With DFT (r2SCAN), we obtain for a neutral Y vacancy in ordered YSe0.25S0.75 [P6_3/mmc, #194] (under yttrium-rich conditions) a formation energy E_f of 1.13 eV.

With DFT (r2SCAN), we obtain for a neutral Al vacancy in CaAuAl [Pnma] (Al-rich) a formation energy E_f of 1.36 eV.

With DFT (r2SCAN), we obtain for a neutral N vacancy in Zr5BN4 [Cmcm, #63] (under nitrogen-rich conditions) a formation energy E_f of 3.38 eV.

Calculations on a neutral N vacancy in ε-dititanium nitride (under nitrogen-rich conditions) with DFT (r2SCAN) yield a formation energy E_f of 4.60 eV.

Calculations on a neutral Cr vacancy in Rh2CrTe4 [C2/m, #12] (under chromium-rich conditions) with DFT (r2SCAN) yield a formation energy E_f of 0.03 eV.

With DFT (r2SCAN), we obtain for a neutral Sc vacancy in CrScGe2 [Pbam, #55] (under scandium-rich conditions) a formation energy E_f of 3.04 eV.

Calculations on a neutral O vacancy in Ra4Sn4O11 [Amm2] (O-rich) with DFT (r2SCAN) yield a formation energy E_f of 2.92 eV.

Calculations on a neutral O vacancy in AlSc3O6 [R-3, #148] (under oxygen-rich conditions) with r2SCANh yield a formation energy E_f of 7.09 eV.

With DFT (r2SCAN), we obtain for a neutral Mn vacancy in Mn6AlSi [C2/m] (Mn-rich) a formation energy E_f of 1.48 eV.

Calculations on a neutral O vacancy in SnTi3Dy4O14 [R-3m, #166] (under oxygen-rich conditions) with DFT (r2SCAN) yield a formation energy E_f of 4.41 eV.

Calculations on a neutral O vacancy in Co5O8 [C2/m, #12] (under oxygen-rich conditions) with DFT (r2SCAN) yield a formation energy E_f of 2.44 eV.

Calculations on a neutral Te vacancy in Tl2BiSbTe4 [P2/m] (Te-rich) with r2SCAN+rVV10 yield a formation energy E_f of 1.75 eV.

With r2SCAN+rVV10, we obtain for a neutral Ba vacancy in PdBaGe3 [I4mm, #107] (under barium-rich conditions) a formation energy E_f of 4.10 eV.

Calculations on a neutral Ga vacancy in GaZnPt [Pnma, #62] (under gallium-rich conditions) with DFT (r2SCAN) yield a formation energy E_f of 1.51 eV.

Calculations on a neutral C vacancy in rock-salt zirconium monocarbide [Fm-3m, #225] (under carbon-rich conditions) with DFT (r2SCAN) yield a formation energy E_f of 1.25 eV.

Calculations on a neutral N vacancy in GaLa2N [Cmcm, #63] (under nitrogen-rich conditions) with DFT (r2SCAN) yield a formation energy E_f of 3.14 eV.

Calculations on a neutral O vacancy in IrMg2CuO6 [P1, #1] (under oxygen-rich conditions) with DFT (r2SCAN) yield a formation energy E_f of 2.72 eV.

With DFT (r2SCAN), we obtain for a neutral C vacancy in CoPr3C4 [C2/m, #12] (under carbon-rich conditions) a formation energy E_f of 1.83 eV.

With r2SCAN+rVV10, we obtain for a neutral Pd vacancy in Pd3K2S4 [Fddd, #70] (under palladium-rich conditions) a formation energy E_f of 2.22 eV.

Calculations on a neutral Mn vacancy in Sr2MnP3O11 [P2_1/c, #14] (under manganese-rich conditions) with r2SCAN+U yield a formation energy E_f of 8.54 eV.

Calculations on a neutral Ca vacancy in Au3CaLi2 [P6_3/mmc, #194] (under calcium-rich conditions) with DFT (r2SCAN) yield a formation energy E_f of 2.53 eV.

Calculations on a neutral Hf vacancy in In2Rh3Hf2 [R-3m, #166] (under hafnium-rich conditions) with DFT (r2SCAN) yield a formation energy E_f of 3.34 eV.

Calculations on a neutral O vacancy in LiNaGe4O9 [Pca2_1, #29] (under oxygen-rich conditions) with hybrid DFT (HSE06) yield a formation energy E_f of 3.58 eV.

With r2SCAN+rVV10, we obtain for a neutral Zn vacancy in ZnCuAgSiTe4 [I-4, #82] (under zinc-rich conditions) a formation energy E_f of 1.05 eV.